Computed values

Task: estimate the RPBE//rev-vdW-DF2 result for decomposition of adsorbed Al(CH2CHCH2)I2 to adsorbed AlI2 and adsorbed CH2CHCH2 on Al/Co-terminated CoAl(110) (remark: only an estimate, as no saddle converged).
Answer: energy of the transition state relative to the gas-phase reactant -0.99 eV

Q: What does HSE give for a N atom occupying an O lattice site (N_{O}) in tetragonal rutile SnO2 (charge +3, spin 1, about C1 symmetry, nucleus: Sn with 4 O at 1.92 to 2.07 Å and 1 N at 2.22 Å, 2.22 Å from the atom with the most spin) (remark: this charge is never the stable one; the isotropic part lacks core polarization)?
A: The isotropic ¹¹⁹Sn hyperfine coupling a is -68.3 MHz and the axial ¹¹⁹Sn hyperfine coupling b (A∥ = a + 2b) is -21.2 MHz.

Task: estimate the transition-state theory on CCSD(T)//PBE0-D3(BJ) with Lindemann falloff result for the gas-phase reaction Al(N(CH3)2)2(dmap) → Al(CH3N(CH2)CH2CH(CH3)O)(N(CH3)2) + HN(CH3)2 (dmap: 1-dimethylamino-2-propoxide) (remark: the same calculation in ωB97M-V missed its lab check on main-group rates; the saddle lies below the separated products).
Answer: log10 of the rate constant in s⁻¹ (300 °C, in 100 Pa of N2) -2.6

Q: What does ωB97M-V//PBE0-D3(BJ) give for the gas-phase reaction GaMe2(OMe) → GaHMe2 + HCHO (remark: not checked against measurements)?
A: The reaction enthalpy at 298 K is 153.4 kJ/mol, the Gibbs energy of reaction at 298 K and 1 bar is 109 kJ/mol, the Gibbs energy of reaction at 500 K and 1 bar is 78 kJ/mol and the Gibbs energy of reaction at 700 K and 1 bar is 47 kJ/mol.

Task: estimate the PBEsol in Quantum ESPRESSO on r2SCAN+rVV10 geometries result for the short-circuited CoSi2/o-ZrO2/CoSi2 heterostructure (polar Pca2_1 phase, Si-terminated electrodes, all layers (001)-oriented) (single-domain film of 8 cation layers, abrupt interfaces, fluorite CoSi2 coherently strained to the film, cubic fluorite as the polarization reference) (remark: the same calculation in HSE06 missed its lab check).
Answer: electron barrier (interface that the polarization points away from) 1.15 eV, electron barrier (interface that the polarization points toward) 1.15 eV, hole barrier (interface that the polarization points away from) 2.67 eV and hole barrier (interface that the polarization points toward) 2.67 eV

Task: estimate the r²SCAN result for SiGe:B (F-43m, N_B = 7.3×10²⁰ cm⁻³, 3.12% of Si sites) (non-SOC calculation, ordered alloy host at its undoped r2SCAN lattice constants, periodic neutral impurity array) (remark: not checked against measurements).
Answer: shift of the valence band edge on doping (aligned at the host's cores) 0.072 eV, spectral weight kept by the valence band edge 99 %, share of the valence band edge on B 1.7 %, shift of the conduction band edge on doping (aligned at the host's cores) 0.059 eV, spectral weight kept by the conduction band edge 100 % and share of the conduction band edge on B 0.8 %

Task: estimate the LAK + Landauer transport result for the Σ33 (225)[1-10] symmetric tilt grain boundary in rock-salt TiN (remark: the same calculation in r2SCAN missed its lab check on pure metals' clean boundaries).
Answer: specific resistance 1.88 fΩ m², mean electron reflection probability 70.4 % and Landauer conductance per area 0.3736 ×10¹⁵ S/m²

Task: estimate the ωB97M-V//ωB97X-D3(BJ) result for the reaction InCl2(NiPr2)(g) → InCl2(g) + NiPr2(g) (remark: not checked against measurements).
Answer: bond dissociation energy at 0 K 2.45 eV

Q: What does r2SCAN on HSE06 geometries give for P on Si's site next to interstitial H in β-Si3N4 (space group P63/m) (charge -1, spin 1/2, about C1 symmetry, nucleus: N with 2 Si at 1.74 Å and 1 P at 1.76 Å, 1.76 Å from the atom with the most spin) (remark: this charge is never the stable one; in a test radical the isotropic part was over 25% off the all-electron value)?
A: The isotropic ¹⁴N hyperfine coupling a is 3.57 MHz and the axial ¹⁴N hyperfine coupling b (A∥ = a + 2b) is 2.79 MHz.

Task: estimate the r²SCAN result for a C dangling bond (backed by three Si) near the interface of nitrided SiO2 on 4H-SiC(11-20) (interface 2, depth 0.8 Å on the 4H-SiC side) (remark: one site in one model; shallow levels aren't counted).
Answer: stable charge with the Fermi level at the VBM of 4H-SiC 0.00 e and stable charge with the Fermi level at the CBM of 4H-SiC -1 e

Task: estimate the scalar-relativistic LDA result for an isolated system of one neutral carbon atom and one neutral germanium atom (lowest state found, E(AB) − E(A) − E(B)) (remark: not checked against measurements).
Answer: interaction energy (0.4 Å apart) 780.9 eV, interaction energy (0.45 Å apart) 551.6 eV, interaction energy (0.5 Å apart) 395.5 eV, interaction energy (0.6 Å apart) 214.5 eV, interaction energy (0.7 Å apart) 123.8 eV and interaction energy (0.8 Å apart) 74.17 eV

Q: What does LAK on r2SCAN geometries give for a Ga atom (bonded to 4 O at 1.83 to 1.87 Å) in amorphous InGaZnO4 (pristine structure from quench run 7) (remark: such values missed their lab check; a learned potential made the glass)?
A: The quadrupole coupling C_Q of ⁷¹Ga is -12.5 MHz.

Task: estimate the ωB97M-V/SMD//B3LYP-D4 with no outer waters result for [GeCl3(OH)2]⁻(aq) (TBPY-5 geometry, singlet spin state).
Answer: intrinsic atomic orbital charge on Ge 1.34 e, mean intrinsic atomic orbital charge per Cl ligand -0.47 e, mean intrinsic atomic orbital charge per hydroxide ligand -0.46 e and intrinsic atomic orbital charge on the most positive H 0.401 e

Task: estimate the r2SCAN+rVV10 result for a Pca2_1 ZrO2 (011) slab in vacuum (6 cation layers) (polar axis: c, supercell: 1×2, negative-to-positive face transfer: 1 O²⁻ per 76 Å²) (remark: not checked against measurements).
Answer: mean bond length of O bound to 2 cations (at the polarization's positive face) 2.02 Å, mean Bader charge of O bound to 2 cations (at the polarization's positive face) -1.29 e, mean bond length of O bound to 3 cations (at the polarization's positive face) 2.15 Å and mean Bader charge of O bound to 3 cations (at the polarization's positive face) -1.31 e

Task: estimate the HSE result for Ga on the N site (Ga_{N}) in GaN (total spin moment of 2 μB in the +2 charge state and 3 μB in the +1 charge state) (remark: such energies were too low in their lab check).
Answer: vertical emission energy if radiative (electron capture at charge +2) 1.21 eV, vertical photoionization energy (electron release from charge +1) 2.62 eV, vertical emission energy if radiative (hole capture at charge +1) 0.59 eV and vertical photoionization energy (hole release from charge +2) 2.01 eV

Q: What does ωB97M-V//ωB97X-D3(BJ) give for gaseous CF3CFBr (remark: not checked against measurements)?
A: The adiabatic ionization energy is 8.76 eV.

Task: estimate the LAK on r2SCAN geometries result for an O atom (bonded to 1 Ga and 3 Zn; 3.87 Å from the defect) at interstitial H (charge -1; as H on metal; nearest metals Zn at 1.7 Å, Zn at 1.8 Å, Ga at 2.5 Å, Zn at 3.1 Å and Ga at 3.3 Å) in amorphous Ga-Zn mixed oxide with a molar Ga-to-Zn ratio of 1:1 (remark: such values missed their lab check; a learned potential made the glass; usually not the lowest form at this charge).
Answer: quadrupole coupling C_Q of ¹⁷O -3.10 MHz

Q: What does r2SCAN with semicore states give for an O atom (bonded to 1 In and 2 Zn at 1.87 to 2.01 Å) in amorphous In-Zn oxide (In:Zn = 1:3) (defect-free, quenched sample 1) (remark: such values missed their lab check; a learned potential made the glass)?
A: The quadrupole coupling C_Q of ¹⁷O is 5.15 MHz.

Task: estimate the r²SCAN result for a Zn atom (neighbours O at 1.88, 1.92 and 2.03 Å; H at 1.72 Å; nearest metal Zn at 2.69 Å; 1.72 Å from the defect) at an O vacancy holding two H (charge +1; as two H on metals; the missing O was bonded to 4 Zn; nearest metals Zn at 1.8 Å, Zn at 2.1 Å, Zn at 2.5 Å, Zn at 2.8 Å and Ga at 3.4 Å) in amorphous In-Ga-Zn oxide (In:Ga:Zn = 1:3:6) (remark: a learned potential made the glass; the structure isn't a minimum in HSE06; the isotropic part lacks core polarization; this form is never the stable one in HSE06).
Answer: isotropic ⁶⁷Zn hyperfine coupling -21.8 MHz, principal ⁶⁷Zn hyperfine value (smallest in size) -12.8 MHz, principal ⁶⁷Zn hyperfine value (middle in size) -23.3 MHz and principal ⁶⁷Zn hyperfine value (largest in size) -29.2 MHz

Q: What does B2GP-PLYP-D3(BJ)//ωB97X-D3(BJ) give for the reaction Co(PF3)2(g) + e⁻ → Co(PF3)(g) + PF3⁻(g) (remark: not checked against measurements; the double hybrid and the other functionals disagree; spin-contaminated; an electronic state is unsure)?
A: The thermochemical threshold energy at 0 K is 0.43 eV.

Q: What does r2SCAN+rVV10 give for the ligand transfer O* + Hacac → O-H* + acac*, which hands acac to a top Hf atom (originally bonded to 5 O) on bare amorphous HfO2 surface (A = 1.19 nm² per surface cell) (remark: not checked against measurements; a higher saddle may lie on the way; no saddle was found; one patch of a glass that a learned potential made; the barrier from the intact adsorbed state is unknown)?
A: The activation barrier (from the start of the path) is 0.00 eV.

Q: What does GGA-PBEsol give for rutile TiO2 with 1 Al for Ti and 1 F for O in 8 formula units (lowest arrangement found, (110) film clamped to the lattice of RuO2, space group Cm, the ideal rutile cell's axes a ≤ b, single domain at 0 K and fixed strain) (remark: the same calculation in r2SCAN+rVV10 missed its lab check; seems to include a switch that may be irreversible; the cell is polar, so this may be a frozen ferroelectric's response; r2SCAN+rVV10 missed a lab check of how strain shifts anatase's soft mode; undoped rutile TiO2 comes out much too soft)?
A: The polarization induced by 1 MV/cm (normal to the film, in the softer sense) is 18.38 μC/cm² and the energy density stored at 1 MV/cm (normal to the film, in the softer sense) is 7.65 J/cm³.

Task: estimate the HSE06-D3//r2SCAN+rVV10 result for aniline adsorbed on fluorinated α-Al2O3(0001), with 15.3 bridging F per nm² (not dissociated, surface concentration 0.73E14 cm-2) (remark: not checked against measurements).
Answer: adsorption energy (negative if bound) -0.57 eV

Task: estimate the harmonic transition-state theory on r2SCAN+rVV10//rev-vdW-DF2 result for the reaction Ru(CH3C(O)CC(CH3)O)(acac)2* → Ru(acac)2* + CH3C(O)CC(CH3)O* on Ru/Si-terminated CsCl-type RuSi(110) (acac: acetylacetonate) (remark: the same calculation in rev-vdW-DF2 missed its lab check on barriers).
Answer: log10 of the forward rate constant in s⁻¹ (200 °C) 8.6, log10 of the forward rate constant in s⁻¹ (300 °C) 9.3, log10 of the forward rate constant in s⁻¹ (400 °C) 9.8 and log10 of the backward rate constant in s⁻¹ (300 °C, per site at unit coverages) 6.8